Computed values

Within DFT-r2SCAN, Ru diffusing along the Cu(111)/TiN(111) CSL interface (Ti termination) (near-coincidence 4:3 cell, rotated through 30°, TiN layer under -2.4% and -2.4% in-plane strain) (remark: this method missed its lab check; an idealized interface; may depend on the cell's width) is found to have a relative stability of the Ru interstitial/interstitialcy (energy above the lowest-energy Ru state there) of 3.26 eV.